YAl2Ge2 (P-3m1) / DFT (r2SCAN) / ρ: 4.62 g cm⁻³ / ΔE vs. competing phases: -22 meV/atom / atomization energy per atom: 4.30 eV per atom / DOS at EF: 0.29 per eV per atom
cubic Y6In2C (Fm-3m, #225) / DFT (r2SCAN) / heat of formation: -0.53 eV per atom
tetragonal HgCd4Ga2Se8 (I-4m2, #119), temperature: 600, bands: hse06, carriers: electrons, doping: 19 / r2SCAN's bands fitted to HSE06's (with spin-orbit coupling) / band gap used in the calculation (HSE06 with spin-orbit coupling): 1.40 eV
rhombohedral ZnIn2SnO6 (R3, #146) / G0W0 with the Wannier-Mott model (from r2SCAN) / G0W0-BSE energy of the first direct exciton: 3.25 eV
Pt3Te2 (R32) / DFT (r2SCAN) / hyperbolic bandwidth: 0.00 eV / chroma √(a*² + b*²): 6.7 / L* value: 79 / a* value: 0.00 / b* component in CIE L*a*b* color space: 7 / minimum plasma energy over polarizations: 3.75 eV
HfO2 (P42/nmc) / r2SCAN+rVV10 / heat of formation: -3.82 eV per atom; vs experiment: HfO2 (hafnia): formation enthalpy = -1113 kJ/mol, or -3.8457 eV/atom (298.15 K)
AgGaTe2 (I-42d) / an optimally tuned hybrid with spin-orbit coupling / calculated E_gap: 1.21 eV; vs experiment: band gap = 1.32 eV (chalcopyrite, 298 K, direct)
HgZn3Se4 (Pmn21), (120) surface / DFT (r2SCAN) / E_surf: 0.29 J/m2